First-principles data

Calculations on Ti2Cl3I2Br [Pm] with HSEsol yield a net magnetic moment μ of 0.00 μB/atom. Calculations on Br substituting for Te in Zn4TeS3 [P-43m] (1 in 4) with GGA-PBE yield a substitutional energy of 0.39 eV.